First-principles data

bare W(110), Mo(CO)6 adsorbed on a full inhibitor layer of benzenethiol (bound by PhSH → C6H5S* + ½ H2; 2.0 per nm²), 1.48 nm² cell
functional: r2SCAN+rVV10
shortest distance from the molecule's O to an inhibitor's H: 2.49 Å
height of the precursor's Mo above the undisturbed layer's top heavy atom: 4.1 Å
net Bader charge of the adsorbed molecule: -0.04 e

clean (110) facet of Mo, Mo(CO)6 adsorbed on a full inhibitor layer of hexanethiol (bound by HexSH → C6H13S* + ½ H2; 5.9 per nm²), less one molecule per cell,, 1.54 nm² periodic slab model
functional: r2SCAN+rVV10
remark: the reference layer relaxed to a lower form
shortest distance from the molecule's O to an inhibitor's H: 2.56 Å
height of the precursor's Mo above the undisturbed layer's top heavy atom: 2.1 Å
net Bader charge of the adsorbed molecule: -0.13 e